With DFT-LDA, we obtain for a van der Waals stack of 3 MoSe₂ monolayers arranged as AbA CaC AcA (sites labeled bottom to top, uppercase for anions and lowercase for cations) (remark: not checked against measurements) a calculated energy gap of 0.92 eV.
With DFT-LDA, we obtain for N-substituted m-phase HfO₂ (P21/c) with an anion-site N fraction of 9.38% and a compensating O-vacancy fraction of 4.69% (relaxed lattice, Hf₃₂O₅₅N₆ simulation cell) (remark: not checked against measurements) a calculated energy gap (counting any defect levels) of 3.29 eV.
With HSE06 on r²SCAN+rVV10 geometries, we obtain for layered hexagonal (held flat) Al0.67Sc0.33N with B on 2.08% of the cation sites (stress-free, one quasi-random Al31Sc16BN48 cell) (remark: this method missed its lab check) a calculated energy gap (counting any defect levels) of 2.67 eV.
Calculations on rutile-structured TiO₂ with Ti-site Te substitution (3 in 8 f.u.) (single quasirandom supercell with C2 symmetry at zero stress) with HSE06 on r²SCAN+rVV10 geometries (remark: not checked against measurements) yield a calculated energy gap of 3.03 eV.